Simulation summary

formula, space group, case, theory, mean nearest-neighbour distance [Å], distance between the top and bottom atomic planes of the slab [Å], separation of the closest pair of atoms [Å]
pyrite-type PdSe2, -, "(010) surface, 9.4 Å film", PBEsol, 2.452, 7.715, 2.389
LiBiO3, "R-3c, rhombohedral", "(11-20) surface, 5.5 Å film", PBE, 2.001, 4.735, 1.935
Pt, Fm-3m, "(001) surface, 3.9 Å film", PBEsol, 2.703, 1.863, 2.703
MnZn, "Pm-3m, cubic", "(110) surface, 4.2 Å film", PBEsol, 2.579, 2.682, 2.579
Cu6Zn, "C2/m, monoclinic", "(100) surface, 15.4 Å film", PBEsol, 2.507, 14.47, 2.471
Cs2TlFeF6, Fm-3m, "(110) surface, 9.9 Å film", PBE, 2.249, 9.004, 1.907
MnP-type PtSi, -, "(100) surface, 11.2 Å film", PBEsol, 2.391, 10.12, 2.341
rutile TiO2, -, "(101) surface, 5.0 Å film", PBEsol, 1.798, 3.945, 1.791
Al2S3, "R-3c, rhombohedral", "(10-11) surface, 5.0 Å film", PBE, 2.246, 4.941, 2.176
HfVO4, P-421m, "(100) surface, 7.0 Å film", PBEsol, 1.871, 6.677, 1.742
ZnHgSSe, "R3m, rhombohedral", "(11-20) surface, 4.1 Å film", PBEsol, 2.341, 2.488, 2.264
HfTiC, "R3m, rhombohedral", "(11-20) surface, 7.9 Å film", PBEsol, 2.097, 6.371, 2.005